Q: What does binary-encounter-Bethe (BEB) theory on G0W0 levels//ωB97X-D3(BJ) give for gaseous ReOF3 (name: trifluorooxorhenium) (remark: not checked against measurements)?
A: The rate coefficient for ionization by electron impact (Maxwell–Boltzmann distribution, k_BT_e = 2 eV) is 7.2e-17 m³/s, the rate coefficient for ionization by electron impact (Maxwell–Boltzmann distribution, k_BT_e = 3 eV) is 7.7e-16 m³/s, the rate coefficient for ionization by electron impact (Maxwell–Boltzmann distribution, k_BT_e = 5 eV) is 6.7e-15 m³/s and the rate coefficient for ionization by electron impact (Maxwell–Boltzmann distribution, k_BT_e = 10 eV) is 4.5e-14 m³/s.

Q: What does PBE0-D3(BJ)//ωB97X-D3(BJ) give for the gas-phase oxidative addition WCp2 + N2H4 → W(NH2)2Cp2 (remark: the same calculation in ωB97M-V missed its lab check on transition metals' reaction enthalpies; strong spin-orbit coupling is left out)?
A: The 298 K reaction enthalpy is -235.9 kJ/mol.